Crystal; System; Method; Remark; Absolute IR intensity A per cell (E-field perpendicular to the surface) [km/mol]
amorphous SiO2 with 4.1 OH per nm²; "band of the torsion of OH bonded to Si (mixed with the motion of the slab's own bonds; the lower in wavenumber of 2 such; one mode per cell) at the reacting site after the step O-H* + SiMe3(NC4H8) → O-SiMe2(NC4H8)* + CH4, 1.5 nm² cell"; r2SCAN+rVV10; "not checked against measurements; one small patch, and a learned potential made the glass; the product may have lower forms; less sure, as it couples to atoms that were held"; 0.0